otherwise H-passivated Si(110) surface, reaction SnH3* → SnH* + H2(g) (elimination from an adsorbed fragment; the group's H leaves with one of its own H atoms) at two bonded surface atoms (Si-SnH3 and Si-H), 1.25 nm² simulation cell by ωB97M-V//r²SCAN+rVV10 (remark: not checked against measurements; a higher saddle may lie on the way; the surface rearranged as it relaxed) → forward reaction barrier, Ea,fwd 1.59 eV, reverse activation barrier measured from the adsorbed final state 1.04 eV
otherwise hydrogen-covered (0001) face of 4H-SiC with bilayer steps, reaction F* + H* → HF(g) (recombinative desorption) at an atom of a step's edge and a top atom bonded to it (C-F and Si-H), 2.62 nm² simulation cell by RPBE//r²SCAN+rVV10 (remark: r2SCAN+rVV10 missed its lab check on barriers) → forward reaction barrier, Ea,fwd 2.98 eV, reverse activation barrier measured from the adsorbed final state 2.40 eV
amorphous HfO2 film surface with an areal OH density of 6.7/nm², reaction Hf(OtBu)4 → Hf(OtBu)3* + OtBu* (Hf(OtBu)4 = tetrakis(tert-butoxo)hafnium), 2.39 nm² periodic slab model by rev-vdW-DF2//r²SCAN+rVV10 (remark: r2SCAN+rVV10 missed its lab check on barriers; a higher saddle may lie on the way; an approximate top, which may be no true saddle; one patch of a glass that a learned potential made) → energy barrier with respect to the adsorbed state 0.96 eV, ETS relative to the separated reactants -0.89 eV
α-cristobalite SiO2(101) terminated by 4.9 non-geminal single silanol groups per nm², reaction O-H* + Si2Cl6 → O-Si(SiCl3)Cl2* + HCl (first ligand exchange; SiCl3 = trichlorosilyl), 1.63 nm² simulation cell by ωB97M-V//r²SCAN+rVV10 with a CCSD(T) cluster correction (remark: r2SCAN+rVV10 missed its lab check on barriers) → activation energy with respect to the adsorbed reactant 0.88 eV, ETS relative to separated reactants 0.23 eV, reverse activation barrier measured from the adsorbed final state 1.07 eV, ΔE‡_overall, largest rise from any state to a subsequent one, desorption step included 0.88 eV
amorphous Al2O3 with 7.2 F per nm², reaction MoF6 → MoF5* + F*, 1.11 nm² cell by HSE06-D3(BJ)//r²SCAN+rVV10 (remark: r2SCAN+rVV10 missed its lab check on barriers; a lower, reacted state exists; includes a rearrangement of the surface; one patch of a glass that a learned potential made; the slab has a lower form) → energy barrier with respect to the adsorbed state 0.11 eV
clean GaN(0001)-(2×2) with Ga adatoms, reaction C3H8(g) → CH(CH3)2* + H* (dissociative adsorption; CH(CH3)2 goes to the Ga rest atom and H to the Ga adatom) at an adatom and the nearest rest atom (bare Ga and bare Ga), 1.05 nm² simulation cell by RPBE//r²SCAN+rVV10 (remark: r2SCAN+rVV10 missed its lab check on barriers) → activation energy with respect to the adsorbed reactant 1.90 eV, ETS relative to separated reactants 2.22 eV, activation energy of the reverse reaction 1.43 eV, overall energy barrier (largest rise from any state to a later one) 2.22 eV
clean AlN(0001)-(2×2) with Al adatoms, reaction N2H4(g) → N2H3* + H* (dissociative adsorption; N2H3 goes to the Al rest atom and H to the Al adatom) at an adatom and the nearest rest atom (bare Al and bare Al), 1.00 nm² simulation cell by rev-vdW-DF2//r²SCAN+rVV10 (remark: r2SCAN+rVV10 missed its lab check on barriers) → activation energy with respect to the adsorbed reactant 0.63 eV, ETS relative to separated reactants -1.27 eV, activation energy of the reverse reaction 1.14 eV
bare Ru(0001) facet, reaction NMe2* → MeN=CH2* + H* (ligand's decomposition on a metal; following HNMe2 → NMe2* + H), 1.01 nm² simulation cell by rev-vdW-DF2//r²SCAN+rVV10 → forward reaction barrier, Ea,fwd 0.41 eV, activation energy of the reverse reaction 0.73 eV
(100)-oriented Si0.5Ge0.5 with a 2×1 surface whose dimer atoms each carry one H, etch step (*Ge)2(*GeH)SiF + HF(g) → (*Ge)(*GeH)SiF2 + *GeH (HF breaking the Si-Ge back bond), Si site, starting coordination 1 F (1.61 Å) + 3 Ge (2.38, 2.39, 2.45 Å), rupture of the 2.39 Å bond, lateral cell area 1.22 nm² by rev-vdW-DF2//r²SCAN+rVV10 (remark: r2SCAN+rVV10 missed its lab check on barriers; one random arrangement of the alloy) → reaction barrier measured from the adsorbed initial state 1.41 eV, TS energy relative to isolated reactants 1.06 eV, reverse barrier height 1.77 eV
glassy Hf2Si2O5N2, reaction Si-N + HF → Si-F + H-N of one molecule with one Si-N bond, one representative 1.7 Å bond, attacked Si coordinated by 2 O and 2 N, leaving N by 3 Si at 122° and 123° to that bond by rev-vdW-DF2 on r²SCAN+rVV10 geometries (remark: barely checked against measurements; a learned potential made the glass; other bonds change too; probably about 0.2 eV too low, to judge by coupled cluster on molecules; the search is unsure in glasses with a metal; includes the molecule's move from another atom, where it may react more easily; the attacked bond doesn't fully break; a higher saddle may lie on the way) → activation energy relative to the molecule's lowest-energy state next to the bond 1.77 eV
amorphous Si3N4 with 4.3 NH2 and 4.3 NH per nm², reaction N-H* + SiMe(NMe2)3 → N-SiMe(NMe2)2* + HNMe2 (SiMe(NMe2)3 = tris(dimethylamino)(methyl)silane), 1.16 nm² cell by rev-vdW-DF2//r²SCAN+rVV10 (remark: r2SCAN+rVV10 missed its lab check on barriers; its edge-sharing tetrahedra may be unusually reactive; one patch of a glass that a learned potential made; the slab has a lower form) → energy barrier with respect to the adsorbed state 1.48 eV, ETS relative to the separated reactants 0.78 eV
hydroxylated MgO(111) with 13.1 bridging OH groups nm⁻², reaction O-H* + MoO2Cl2 → O-MoO2Cl* + HCl (first ligand exchange), 0.91 nm² simulation cell by RPBE//r²SCAN+rVV10 (remark: r2SCAN+rVV10 missed its lab check on barriers) → activation energy with respect to the adsorbed reactant 0.39 eV, ETS relative to separated reactants 0.25 eV, ΔE‡_rev (referenced to an intermediate) 0.68 eV, ΔE‡_overall, largest rise from any state to a subsequent one, desorption step included 0.39 eV
clean (100) surface of TiN, reaction Ru(tmm)(CO)3 → Ru(tmm)(CO)2* + CO* (Ru(tmm)(CO)3 = tricarbonyl(trimethylenemethane)ruthenium) at a full inhibitor layer of pyrrole (bound by pyrrole → C4H4N* + ½ H2; 3.9 per nm²), 1.78 nm² periodic slab model by rev-vdW-DF2//r²SCAN+rVV10 (remark: not checked against measurements; from a constrained structure, not a true saddle; its electronic state is in doubt; the inhibitors move aside, over an unknown barrier) → energy barrier with respect to the adsorbed state 2.02 eV
clean Ge(001)-2×1, reaction Bi (adatom) + Ge (top layer) → Bi (top layer) + Ge (adatom) (an adatom's exchange into the top layer), 2.56 nm² cell by HSE06-D3(BJ)//r²SCAN+rVV10 (remark: not checked against measurements) → forward reaction barrier, Ea,fwd 0.73 eV, activation energy of the reverse reaction 0.76 eV
fluorinated rutile SnO2(110), with 4.7 terminal F and 4.7 bridging F per nm², etch step *SnF + *O + HF(g) + HF(g) → *SnF-F + *O-H + HF(g) (HF splitting its H-F bond over SnF and O, with a second HF as the proton's relay), lateral cell size: 1.29 nm² by HSE06-D3(BJ)//r²SCAN+rVV10 (remark: not checked against measurements; a higher saddle may lie on the way; sensitive to the slab's thickness; the saddle covers only a later part of the step) → reaction barrier measured from the adsorbed initial state 1.51 eV, TS energy relative to isolated reactants 0.74 eV
bare α-MoO3(010), ligand transfer O* + SOCl2 → O-SOCl* + Cl*, which hands Cl to a top Mo atom (originally bonded to 6 O), 1.29 nm² cell by HSE06-D3(BJ)//r²SCAN+rVV10 (remark: not checked against measurements; a lower path may exist; the slab may be too thin) → reaction barrier with respect to the adsorbed reactant 2.17 eV, transition state energy with respect to the separated reactants 1.86 eV, activation energy of the reverse reaction 0.43 eV, overall barrier (largest rise from any state to a later one) 2.17 eV
bare Rh(111), reaction HfCl4 → HfCl3* + Cl* (dissociative adsorption), 0.99 nm² cell by RPBE//r²SCAN+rVV10 (remark: r2SCAN+rVV10 missed its lab check on barriers; its electronic state is in doubt; r2SCAN+rVV10's magnetism here may be an artefact) → activation energy with respect to the adsorbed reactant 0.25 eV, ETS relative to separated reactants -0.05 eV, activation energy of the reverse reaction 0.01 eV
Ta(110) at a terrace loading of 3.3 F/nm², etch step *TaOF2 + *F → TaOF3(g) (the Ta is an adatom, and takes F from the terrace), in-plane supercell area: 1.23 nm2 by r²SCAN+rVV10 (remark: not checked against measurements) → ΔE‡ 0.85 eV, reverse reaction barrier with the products still adsorbed 0.22 eV, max_(i<j) (Ej − Ei) along the reaction path, including desorption 4.03 eV
Mo (110), bare, reaction EtOH → C2H5O* + H* (by C-H scission; EtOH = ethanol), 1.12 nm² periodic slab model by optB88-vdW//r²SCAN+rVV10 (remark: r2SCAN+rVV10 missed its lab check on barriers) → energy barrier with respect to the adsorbed state 0.74 eV, ETS relative to the separated reactants -0.22 eV
hydroxylated m-ZrO2(-111), bridging OH coverage 4.5 nm⁻², reaction O-H* + Mo(NMe2)4 → O-Mo(NMe2)3* + HNMe2 (Mo(NMe2)4 = tetrakis(dimethylamido)molybdenum), 1.33 nm² periodic slab model by optB88-vdW//r²SCAN+rVV10 (remark: r2SCAN+rVV10 missed its lab check on barriers; a lower path may exist; includes a rearrangement of the surface; its electronic state is in doubt) → energy barrier with respect to the adsorbed state 0.45 eV